First-principles data

Within r²SCAN+rVV10, a 4-atom Pt cluster on bare TiN(100) (lowest form found, unreacted with the surface) (remark: this method missed its lab check; a larger cell may hold a lower, longer shape) is found to have a binding energy per atom against isolated adatoms (positive if bound) of 0.71 eV, an energy to detach one atom as an isolated adatom of 0.96 eV, an energy per atom relative to the bulk metal of 1.11 eV, a binding energy per atom against free atoms (positive if bound) of 5.00 eV and an energy to split into adsorbed clusters of 2 and 2 atoms of 1.53 eV.